Calculated properties

[r²SCAN+rVV10] As4 O1 S3 (#1), +1.5% (001) biaxial strain: calculated minimum direct energy gap = 0.657 eV
[B3LYP+SOC] Ga2 Ge2 O7 (#12): calculated minimum direct energy gap = 4.833 eV
[GGA-PBEsol] Lu1 Na1 O2 (#194), -1% [1-100] uniaxial strain: static dielectric constant ε_0 = 15
[GGA-PBEsol] Pb4S3Te (C2/m): atomic volume = 27 Å³ per atom
[revTPSS] Br4 Cu2 Zn1 (#111): atomic volume = 25 Å³ per atom
[HSE06] tungsten mononitride (#189), with the lattice vectors of TaN: electronic density of states near the Fermi level (within about 0.2 eV) = 0.736 states/eV per atom
[HSE03] Cu2 S1 Te2 (#12): calculated band gap = 0.0 eV
[GGA-PBEsol] Ge2 Hf1 Ru2 (#139), with the lattice vectors of Co2HfGe2: electronic density of states near the Fermi level (within about 0.2 eV) = 0.701 states/eV per atom
[HSE06+BSE] Ga1 N4 Sc2 Y1 (#25): refractive index at λ = 589 nm from the Bethe–Salpeter equation = 2.654
[r²SCAN] O6 Pb1 Ru1 Te1 (#149): atomic volume = 14 Å³ per atom
[SG4] Ag8 F6 S1 (#148): atomic volume = 16 Å³ per atom
[rVV10] zinc diphosphide (#164) (remark: without LO-TO splitting): top zone-centre optical mode = 341 cm⁻¹